Computed values

CSe2 (P42/mnm), external pressure of 6 GPa by r²SCAN+rVV10 -> lowest optical phonon at the zone centre (negative if imaginary) 65.19 cm⁻¹